Simulation summary

compound  symmetry  functional  remark  formation energy [eV per atom]
MoSn2S2Se4  P-3m1  LDA  doubtful: it includes the strain energy of another functional's geometry  -0.36
trigonal Ta2VSi3C6  P3m1, No. 156  PET-OMAD-S (machine-learned potential)  -  0.03
tetragonal ZrW4N5  I4/m, No. 87  WC  doubtful: it includes the strain energy of another functional's geometry  -0.43
ScGe2SbSe5  P3m1  RPBE  doubtful: it includes the strain energy of another functional's geometry  -0.54
KTiPBr  R3m  r²SCAN  doubtful: it includes the strain energy of another functional's geometry  -1.11
AgNdO2  I41/amd  r²SCAN  -  -2.27
tetragonal Cd5S4Se  I-4m2, No. 119  SCAN  doubtful: it includes the strain energy of another functional's geometry  -0.75
HfGe2TaO8  C222  LAK  doubtful: it includes the strain energy of another functional's geometry  -2.54